Relaxed structures from a DFT study of C on Si's site near the interface of nitrided SiO2 on the polar faces of 4H-SiC

They can include metastable forms and reference structures, such as a clean host or a free molecule. Learned potentials proposed many of the starting structures, and made any amorphous part.

A periodic cell (C167H6N26O124Si243, charge -1, net moment 1 μB), relaxed in HSE06:
566
Lattice="10.6704 11.089 0 -11.524 11.089 0 -0.4669 -0.38 26.8402" pbc="T T T"
C 7.565 11.774 0.564
C 3.291 7.276 0.715
C 0.206 7.925 0.711
C -9.487 13.137 0.742
C 1.591 13.132 0.717
C -1.449 13.987 0.743
C 2.862 18.374 0.712
C -0.224 19.021 0.705
C -0.964 2.924 0.829
C -4.766 6.501 0.784
C -3.563 11.68 0.827
C -5.187 17.584 0.773
C 1.216 5.042 0.896
N 8.373 8.77 0.917
N -5.702 9.533 0.939
N 5.405 9.548 0.899
N -0.56 10.936 0.928
N 4.575 12.448 0.95
C 0.776 16.126 0.881
N -0.979 22.044 0.926
N -1.852 5.804 1.045
N -2.727 8.75 0.956
N -8.652 10.227 0.971
N 2.445 10.231 0.968
N -6.525 12.432 0.962
N -4.431 14.659 0.996
N 6.667 14.679 0.999
N -7.329 15.349 1.006
N 3.762 15.354 0.997
N -2.282 16.893 1.029
Si -6.072 7.843 1.333
Si 5.028 7.834 1.313
Si -1.065 9.268 1.326
Si 7.103 9.989 1.28
Si -1.88 12.16 1.312
Si 9.306 12.207 1.335
Si -1.479 20.361 1.323
Si 2.952 5.494 1.449
Si -3.056 7.064 1.445
Si 1.988 8.533 1.357
Si -3.993 10.006 1.354
Si -6.95 10.735 1.397
Si 4.131 10.74 1.388
Si -9.941 11.396 1.382
Si 1.125 11.391 1.374
Si -4.799 12.901 1.366
Si 6.251 12.975 1.372
Si -7.747 13.648 1.397
Si 3.321 13.661 1.381
Si 0.295 14.39 1.408
Si -2.767 15.186 1.429
Si 2.509 16.59 1.435
Si -3.478 18.142 1.426
Si 1.563 19.624 1.36
Si 0.771 3.316 1.454
Si -2.323 4.121 1.461
Si -0.163 6.233 1.496
Si -5.672 15.825 1.455
Si 5.411 15.851 1.459
Si -0.598 17.317 1.483
C -6.111 7.746 3.243
C 4.991 7.759 3.223
C -0.975 9.218 3.241
C 7.127 10.014 3.206
C 9.255 12.206 3.236
C -1.4 20.313 3.232
C 0.745 3.319 3.318
C -2.269 4.067 3.326
C 2.881 5.55 3.316
C -0.123 6.271 3.345
C -3.126 7.027 3.32
C 1.989 8.481 3.252
C -3.984 9.965 3.282
C -6.961 10.714 3.286
C 4.139 10.717 3.272
C -9.947 11.454 3.272
C 1.149 11.452 3.267
C -1.824 12.206 3.252
C -4.835 12.937 3.29
C 6.28 12.927 3.261
C -7.813 13.665 3.291
C 3.278 13.662 3.274
C 0.302 14.401 3.286
C -2.695 15.153 3.305
C -5.67 15.9 3.323
C 5.423 15.897 3.325
C 2.448 16.637 3.305
C -0.552 17.36 3.334
C -3.548 18.129 3.298
C 1.562 19.569 3.254
Si 0.3 1.59 3.902
Si 2.455 3.814 3.93
Si -0.553 4.545 3.941
Si -3.546 5.308 3.945
Si 4.585 6.045 3.919
Si 1.588 6.772 3.925
Si -1.415 7.523 3.928
Si -4.406 8.266 3.916
Si 6.697 8.281 3.875
Si -7.388 8.989 3.889
Si 3.705 8.99 3.88
Si 0.714 9.725 3.888
Si -2.27 10.472 3.87
Si 8.836 10.471 3.861
Si -5.246 11.211 3.908
Si 5.846 11.213 3.893
Si -8.235 11.943 3.913
Si 2.851 11.942 3.903
Si -0.138 12.674 3.9
Si -3.123 13.412 3.898
Si 7.977 13.424 3.906
Si -6.095 14.159 3.924
Si 4.992 14.161 3.91
Si 2.01 14.9 3.909
Si -0.986 15.628 3.924
Si -3.967 16.394 3.928
Si 4.147 17.131 3.925
Si 1.158 17.859 3.919
Si -1.838 18.61 3.917
Si 0.294 20.813 3.889
C 0.297 1.595 5.793
C 2.444 3.824 5.813
C -0.552 4.556 5.819
C -3.545 5.306 5.824
C 4.578 6.053 5.806
C 1.585 6.779 5.814
C -1.414 7.523 5.815
C -4.409 8.253 5.816
C 6.693 8.271 5.782
C -7.39 8.988 5.796
C 3.708 8.992 5.786
C 0.725 9.725 5.788
C -2.262 10.465 5.78
C 8.834 10.467 5.767
C -5.254 11.213 5.811
C 5.847 11.214 5.793
C 2.861 11.949 5.798
C -8.237 11.951 5.807
C -0.123 12.685 5.796
C -3.115 13.427 5.799
C 7.982 13.425 5.798
C -6.099 14.176 5.814
C 5.001 14.167 5.8
C 2.013 14.91 5.798
C -0.978 15.643 5.808
C -3.968 16.4 5.811
C 4.147 17.133 5.811
C 1.157 17.866 5.809
C -1.838 18.614 5.803
C 0.298 20.813 5.787
Si 0.734 3.324 6.417
Si -2.267 4.069 6.416
Si 2.875 5.553 6.421
Si -0.131 6.293 6.419
Si -3.122 7.031 6.437
Si -6.109 7.765 6.436
Si 4.992 7.773 6.422
Si 2.004 8.503 6.428
Si -0.983 9.247 6.42
Si -3.972 9.982 6.417
Si 7.127 9.987 6.411
Si -6.958 10.716 6.424
Si 4.138 10.718 6.417
Si -9.943 11.447 6.406
Si 1.152 11.448 6.404
Si -1.835 12.187 6.397
Si 9.261 12.186 6.401
Si -4.82 12.937 6.422
Si 6.276 12.936 6.422
Si -7.798 13.679 6.421
Si 3.295 13.677 6.411
Si 0.306 14.41 6.411
Si -2.693 15.157 6.406
Si -5.674 15.901 6.427
Si 5.42 15.897 6.431
Si 2.443 16.636 6.418
Si -0.558 17.378 6.411
Si -3.547 18.125 6.42
Si 1.579 19.588 6.429
Si -1.408 20.334 6.416
C 0.735 3.328 8.299
C -2.271 4.08 8.289
C -5.252 4.812 8.32
C 2.878 5.555 8.3
C -0.134 6.3 8.296
C -3.116 7.033 8.328
C -6.11 7.766 8.326
C 4.992 7.772 8.315
C -9.095 8.502 8.329
C 2.005 8.504 8.328
C -0.978 9.251 8.316
C -3.972 9.984 8.313
C 7.126 9.988 8.306
C -6.961 10.717 8.322
C 4.138 10.72 8.315
C -9.942 11.445 8.287
C 1.158 11.445 8.286
C -1.834 12.185 8.28
C 9.261 12.185 8.28
C -4.819 12.944 8.314
C 6.277 12.944 8.313
C -7.793 13.685 8.3
C 3.304 13.685 8.293
C 0.309 14.419 8.296
C -2.697 15.171 8.281
C -5.676 15.906 8.316
C 2.448 16.641 8.3
C -0.562 17.39 8.289
C -3.544 18.127 8.314
C -1.406 20.342 8.31
Si -1.005 2.83 8.868
Si -3.967 3.585 8.939
Si 1.164 5.089 8.891
Si -1.829 5.796 8.939
Si -2.685 8.764 8.943
Si -5.679 9.486 8.949
Si 5.419 9.49 8.945
Si -11.641 10.976 8.935
Si -0.543 10.976 8.934
Si -3.538 11.71 8.932
Si 7.558 11.711 8.934
Si -6.527 12.447 8.939
Si 4.568 12.449 8.938
Si -9.489 13.159 8.889
Si 1.607 13.16 8.886
Si -1.432 13.919 8.862
Si -4.393 14.675 8.932
Si -7.379 15.409 8.948
Si 0.735 16.178 8.889
Si -2.257 16.887 8.929
Si -5.252 17.63 8.942
Si -3.113 19.855 8.938
Si -4.826 6.538 8.95
Si -7.813 7.269 8.961
Si 3.288 7.273 8.957
Si 0.292 8.014 8.954
Si -8.67 10.227 8.957
Si 2.429 10.228 8.956
Si 3.715 15.408 8.95
Si -0.137 19.102 8.951
C -1.012 2.832 10.717
C -9.478 13.153 10.75
C 1.62 13.153 10.748
C -1.438 13.922 10.711
C -3.959 3.595 10.833
C 1.167 5.106 10.752
C -1.824 5.797 10.839
C -4.822 6.541 10.845
C -2.682 8.776 10.836
C -5.686 9.48 10.849
C 5.415 9.484 10.845
C -11.633 10.99 10.84
C -0.533 10.988 10.839
C -3.535 11.719 10.828
C 7.561 11.72 10.832
C -6.533 12.452 10.833
C 4.565 12.453 10.835
C -4.384 14.685 10.825
C 0.739 16.195 10.751
C -2.251 16.889 10.831
C -5.247 17.634 10.837
C -3.109 19.867 10.832
C -7.819 7.265 10.867
C 3.281 7.268 10.863
C 0.281 8.013 10.862
C -8.676 10.225 10.867
C 2.425 10.226 10.868
C -7.376 15.416 10.856
C 3.72 15.415 10.86
C -0.149 19.103 10.86
Si 0.733 3.332 11.141
Si 0.306 14.421 11.138
Si -1.388 1.142 11.433
Si -2.231 4.062 11.438
Si -3.106 7.046 11.436
Si -3.979 9.998 11.447
Si -1.813 12.231 11.425
Si -4.824 12.961 11.428
Si 6.273 12.96 11.438
Si -2.657 15.152 11.427
Si -3.532 18.136 11.43
Si -5.232 4.82 11.479
Si 2.845 5.539 11.487
Si -0.12 6.274 11.49
Si -6.113 7.749 11.492
Si 4.987 7.752 11.486
Si -9.114 8.492 11.485
Si 1.985 8.492 11.484
Si -0.977 9.278 11.471
Si 7.12 9.999 11.451
Si -6.96 10.724 11.456
Si 4.141 10.725 11.46
Si -9.934 11.482 11.501
Si 1.164 11.482 11.5
Si -7.819 13.688 11.457
Si 3.277 13.687 11.461
Si -5.656 15.911 11.469
Si 2.416 16.627 11.491
Si -0.548 17.363 11.486
Si -1.406 20.368 11.471
C 0.734 3.332 12.865
C 0.31 14.419 12.862
C -1.369 1.174 13.331
C -3.097 7.063 13.301
C -3.99 10.013 13.331
C 7.111 10.013 13.338
C -6.964 10.715 13.346
C -1.794 12.262 13.32
C -4.84 12.979 13.295
C 6.257 12.976 13.308
C -2.618 15.143 13.343
C -3.522 18.152 13.294
C -2.193 4.053 13.356
C -5.189 4.835 13.393
C 2.825 5.505 13.425
C -0.128 6.254 13.444
C -6.13 7.724 13.413
C 4.971 7.728 13.404
C -9.131 8.486 13.37
C 1.968 8.486 13.37
C -0.982 9.314 13.378
C 4.139 10.715 13.352
C -7.834 13.707 13.364
C 3.262 13.704 13.37
C -5.614 15.928 13.38
C 2.397 16.592 13.43
C -0.554 17.342 13.441
C -1.411 20.406 13.38
C -9.931 11.51 13.489
C 1.168 11.509 13.491
Si 0.359 1.844 13.887
Si -2.689 2.361 13.917
Si 2.212 3.739 13.878
Si -0.373 4.385 13.893
Si -3.429 5.337 13.924
Si -7.415 8.986 13.922
Si 3.684 8.985 13.922
Si -2.293 10.556 13.921
Si 8.804 10.558 13.939
Si -5.274 11.257 13.927
Si 5.831 11.254 13.944
Si -0.069 12.931 13.883
Si -3.115 13.451 13.899
Si 1.783 14.826 13.88
Si -0.8 15.472 13.887
Si -3.854 16.424 13.911
Si -1.843 18.677 13.949
Si 4.557 5.972 14.034
Si -1.418 7.589 13.956
Si -4.398 8.269 13.962
Si 6.701 8.267 13.96
Si -8.188 11.985 13.998
Si 2.911 11.982 14.004
Si -6.098 14.227 13.974
Si 4.996 14.222 13.986
Si -6.544 5.965 14.052
Si 1.566 6.735 14.08
Si -10.379 9.749 14.06
Si 0.719 9.748 14.062
Si 1.14 17.825 14.083
C 0.735 3.304 15.178
C 0.303 14.39 15.175
H -4.385 8.27 15.443
H 6.713 8.259 15.44
O -3.132 5.47 15.536
O -7.614 8.949 15.544
O 3.486 8.943 15.544
O -3.129 13.287 15.536
O -3.555 16.547 15.525
O -2.701 2.199 15.556
O -2.544 10.739 15.553
O 8.555 10.745 15.575
O -7.877 12.082 15.619
O 3.225 12.069 15.627
O 4.572 5.712 15.674
N -1.588 7.797 15.67
N -5.229 11.519 15.666
N 5.882 11.512 15.687
N -6.134 14.221 15.735
N 4.955 14.207 15.748
O 4.13 16.774 15.693
N -2.011 18.878 15.662
N 0.74 9.439 15.809
N 0.308 20.529 15.805
N 1.627 6.804 15.86
N 1.208 17.897 15.864
Si -3.6 11.849 16.142
Si 7.505 11.855 16.184
H 0.72 3.276 16.266
Si 2.13 8.444 16.28
Si -8.97 8.455 16.282
Si -6.461 12.585 16.274
Si 4.641 12.57 16.287
H 0.284 14.361 16.263
Si -2.11 6.345 16.434
Si -2.53 17.422 16.419
O -0.743 5.467 16.711
Si -0.616 8.8 16.697
Si -6.501 15.62 16.708
Si 4.602 15.6 16.73
O -1.161 16.55 16.705
Si -1.042 19.88 16.691
Si 0.607 6.279 17.179
Si 0.186 17.364 17.18
O -4.96 5.199 17.704
O -2.882 6.806 17.748
O 0.029 7.707 17.721
O -3.594 11.947 17.711
O -5.415 16.306 17.717
O -3.31 17.883 17.725
O -0.392 18.791 17.714
O 2.59 8.433 17.807
O -8.518 8.482 17.81
O -1.3 9.733 17.831
O 7.514 11.982 17.762
O 3.524 15.041 17.846
O -7.627 15.068 17.772
O -1.724 20.794 17.837
O 4.501 12.627 17.902
O -6.623 12.658 17.889
Si -4.209 6.356 18.539
Si -4.67 17.51 18.497
O 1.16 5.686 18.607
O 5.941 7.752 18.631
O 0.728 16.782 18.617
Si -7.561 13.733 18.696
O 0.259 0.693 18.799
O -5.13 7.666 18.772
O -0.13 11.803 18.82
Si 3.603 13.695 18.756
O -9.04 13.121 18.865
O 2.118 13.103 18.943
Si -1.076 10.54 19.21
Si 10.03 10.497 19.225
Si -3.915 11.49 19.205
Si -8.635 8.916 19.344
Si 2.465 8.879 19.336
O -5.045 10.332 19.277
O 2.063 10.442 19.331
O 6.017 10.397 19.294
Si 7.215 11.492 19.26
O -9.031 10.484 19.367
Si -9.819 11.894 19.523
Si 1.317 11.862 19.546
Si 5.53 8.894 19.707
Si -5.564 8.866 19.771
O 8.573 10.816 19.768
O -2.514 10.939 19.75
O -3.63 5.785 19.925
O -4.117 17.067 19.941
Si 0.686 6.406 20.023
O -7.159 8.827 19.976
O 3.943 8.819 19.972
O -4.21 12.869 19.981
Si 0.251 17.528 20.021
O -0.947 6.226 20.119
O 1.425 7.872 20.077
O 7.035 12.832 20.136
O -1.39 17.392 20.106
O 0.998 18.987 20.072
O 4.225 13.885 20.227
O -6.994 14 20.172
O -0.383 9.895 20.565
O -2.661 15.047 20.601
O -0.757 20.995 20.584
Si -2.736 16.674 20.688
Si -2.271 5.516 20.761
O -2.137 3.892 20.886
O 6.239 8.514 21.096
O 1.052 11.993 21.148
O -10.117 12.088 21.115
Si -3.644 13.87 21.125
O -4.924 8.556 21.211
Si -3.142 2.703 21.353
O 1.197 5.703 21.392
O 0.753 16.821 21.392
Si -6.425 13.749 21.657
Si 0.244 10.744 21.824
Si -10.808 10.79 21.832
Si 4.728 13.7 21.75
O -4.992 14.504 21.771
O 6.152 14.461 21.906
O -6.165 12.174 21.972
O -3.314 10.393 22.111
O -2.519 6.142 22.217
O 7.696 10.403 22.169
O 5.042 12.161 22.166
O -2.799 13 22.183
O -2.936 17.111 22.22
O -2.409 1.823 22.501
Si 6.667 9.209 22.472
Si -4.389 9.279 22.538
O -9.642 10.123 22.746
O -0.494 0.08 22.814
O 1.278 9.95 22.784
O -0.932 11.27 22.777
Si -2.499 11.568 22.84
O -7.492 14.225 22.758
O 3.591 14.208 22.76
Si 1.305 5.786 22.998
Si 8.607 11.415 23.023
Si 0.882 16.916 22.998
O 5.394 9.816 23.249
O 7.387 8.115 23.362
O -3.717 8.17 23.447
O -5.553 10.021 23.363
O 1.863 4.366 23.483
Si -3.346 6.615 23.501
O 2.349 6.92 23.466
Si 4.899 11.317 23.541
Si -6.072 11.534 23.466
O 1.45 15.499 23.493
Si -3.77 17.652 23.474
O 1.913 18.064 23.461
O -4.673 5.712 23.692
O -5.12 16.789 23.682
O -0.078 6.097 23.76
O -0.503 17.232 23.752
O 3.34 11.286 23.872
Si 3.208 3.683 24.027
O -7.582 11.437 24.005
Si 2.773 14.769 24.027
Si -8.881 10.487 24.146
Si 2.056 10.368 24.153
O -5.093 12.523 24.348
O -3.009 11.536 24.395
O -6.486 7.326 24.648
O 8.23 11.097 24.581
O 4.596 7.334 24.687
O 4.194 4.716 24.773
Si -5.789 5.876 24.84
Si 5.304 5.88 24.84
O -2.435 6.527 24.809
Si 3 7.527 24.806
Si -8.07 7.58 24.787
O 5.748 11.946 24.786
O 3.784 15.784 24.776
O -2.869 17.615 24.793
O -8.418 9.134 24.864
O 2.559 9.057 24.921
C -3.839 12.475 24.912
O -3.227 13.699 24.985
Si -0.956 6.035 25.121
O 1.109 11.242 25.111
O -9.899 11.279 25.107
O -8.873 13.689 25.088
O 2.211 13.652 25.053
Si -1.379 17.151 25.11
O -0.032 2.154 25.246
O -0.469 13.264 25.196
O -2.801 2.35 25.37
O -1.109 4.457 25.492
Si 7.202 11.939 25.531
O -1.49 15.581 25.495
Si 1.461 1.682 25.707
Si 1 12.755 25.679
Si -1.8 14.011 25.766
Si -1.345 2.899 25.856
O 2.554 6.72 26.145
O 2.134 17.879 26.131
O -0.723 18.245 26.145
O -4.998 5.886 26.236
O -0.286 7.12 26.154
O -5.413 16.971 26.228
H 0.787 4.668 26.647
H 0.347 15.765 26.633
